Computed values

## unsupported 8-cation-layer HfO2 (112) slab cleaved from the tetragonal P42/nmc phase, 1 adsorbed HCl per face per 36 Å² surface unit cell, indices based on a 3.6 × 3.6 × 5.2 Å unit cell
r2SCAN+rVV10 results
remark: not checked against measurements; it may have no barrier to the lower form; only metastable
surface stress component parallel to the 5.04 Å lattice vector (positive = tensile): -1.84 N/m
diagonal component of the surface stress tensor perpendicular to the 5.04 Å lattice vector (tension taken as positive): 2.30 N/m
magnitude of the shear component of the surface stress along the 5.04 Å axis: 0.64 N/m

## melt-quenched amorphous InGaZnO4 (quench rate 3 K/ps), In atom (bonded to 6 O; 3.32 Å from the defect) at an O vacancy holding one H (charge +1; as H on metal; the missing O was bonded to 3 In and 1 Zn; nearest metals Zn at 2.0 Å, In at 2.0 Å, In at 2.7 Å, In at 3.1 Å and Ga at 3.3 Å)
LAK on r2SCAN geometries results
remark: such values missed their lab check, which had only other elements; a learned potential made the glass
¹¹⁵In nuclear quadrupole coupling constant (C_Q): -198 MHz

## CuAu-I ordered GaInAs2 (P-4m2, #115), Ga vacancy neighboring an As vacancy (V(Ga)–V(As)), In and Ga in alternate (001) planes (the real alloy is mostly random), charge -2, atom: Ga with 3 As at 2.41 Å, 3.0 Å from the defect
DFT-r2SCAN results
remark: the vacancy's electrons may be shared out unevenly
ground-state q_Bader(Ga): 0.60 e
Bader charge difference Δq of Ga (defective minus pristine crystal): -0.08 e

## SrHfO3 perovskite (1 Mg_Hf + 1 O vacancy per 8 f.u.), stress-free P1 cell, most stable ordering found, pseudocubic frame with a ≤ b ≤ c, single-domain state at 0 K, strain held fixed
DFT-PBEsol results
remark: the same calculation in r2SCAN+rVV10 missed its lab check
orientationally averaged static dielectric constant: 26.4
static εr (E ∥ a): 25.0
static dielectric tensor component εbb: 29.3
total (ionic + electronic) dielectric constant in the c direction: 24.7

## aqueous cleavage of the Si-As bond of SiH2(OH)-AsH2 (a cluster model of arsenic-doped silicon) by water, pure water, 3 explicit water molecules added, direct reaction, no adduct formed
ωB97M-V/SMD//B3LYP-D4 results
remark: this method missed its lab check; in ωB97M-V/SMD it lies below a neighboring minimum, so is no barrier from that side
relative Gibbs energy of TS2 (hydrogen transfer, 25 °C, separated reactants as zero): 47.1 kJ mol⁻¹

## α-cristobalite SiO2(101) with 4.9 single silanols per nm², Ga atom (in C2H6Ga; bonded to 2 C, and to 2 O of the surface) of the adsorbed product of the step O-H* + GaMe3 → O-GaMe2* + CH4, coverage 0.61 per nm²
r2SCAN ΔSCF on r2SCAN+rVV10 geometries results
remark: not checked against measurements; the product may have lower forms
Ga 2p3/2 core-level shift (CLS) from gallium coordinated to 3 C in an isolated GaMe3 molecule: -0.20 eV
initial-state part of the Ga 2p3/2 shift (relative to Ga bonded to 3 C in gaseous GaMe3): 0.31 eV
final-state (screening) part of the Ga 2p3/2 shift (relative to Ga bonded to 3 C in gaseous GaMe3): -0.51 eV

## the reaction Ni(tmeda)Cl2* + SiH3* → Ni(tmeda)Cl* + SiH3Cl* on Ni/Si-terminated NiSi(111), tmeda: tetramethylethylenediamine
r2SCAN+rVV10//rev-vdW-DF2 results
remark: this method puts whole depositions too far uphill
reaction energy relative to isolated adsorbed species, without coadsorbate interactions: -0.47 eV

## monoclinic ZrHfO4 (Pc, #7), C in an interstitial position (C(i)), chemically ordered alloy, most stable configuration on the diffusion path
DFT-HSE06 results
remark: a rival form or path lies close; not checked against measurements
minimum eigenvalue of the elastic dipole tensor P(q = +4), electron chemical potential at the VBM (positive for a defect that expands the host): 9.0 eV
elastic dipole P_mid (intermediate eigenvalue, positive for outward expansion of the crystal), charge +4, EF = VBM: 20.5 eV
P1 in the +4 charge state for EF = Ev (elastic dipole principal values ordered P1 ≥ P2 ≥ P3, positive for dilatation of the crystal): 28.3 eV